Calculations on La2HgH2 (I4/mmm) with r2SCAN yield a theoretical density of 7.65 g cm⁻³, an E_compound − E_competing phases of -8 meV/atom, a cohesion energy of 3.28 eV per atom and an electronic DOS g(E_F) of 0.48 per eV per atom.
Calculations on orthorhombic K2 Pd1 S2 (Immm, no. 71) with r2SCAN+rVV10 yield a theoretical density of 3.49 g cm⁻³ and a cohesion energy of 3.57 eV per atom.